First-principles data

We ran N12 on NbTiVSi6 (space group No. 42) and found that its formation energy is -0.68 eV/atom. When Ba2PtCuSb2 (space group No. 187) is calculated with GGA-PBEsol, the formation energy is -0.82 eV/atom. When MgMn3AuSn (space group No. 160) is calculated with SevenNet-0 (machine-learned potential) (remark: not the ground state; doubtful: it relaxed to a cell whose proportions differ from the given one's by over 8%), the formation energy is 0.14 eV/atom. When Rb2HfClBr5 (space group I4mm) is calculated with LDA (remark: doubtful: it includes the strain energy of another functional's geometry), the formation energy is -1.95 eV/atom. We ran MACE-MPA-0 (machine-learned potential) on Sr2HfO4 (space group No. 55) and found that its formation energy is -3.31 eV/atom. When Sc4AsS3 (space group No. 139) is calculated with r²SCAN, the formation energy is -2.03 eV/atom. When NaZnSeH (space group No. 166) is calculated with PBEsol+D3(BJ) (remark: doubtful: it includes the strain energy of another functional's geometry), the formation energy is -0.55 eV/atom. We ran WC on NaICl2 (space group No. 194) and found that its formation energy is -1.19 eV/atom.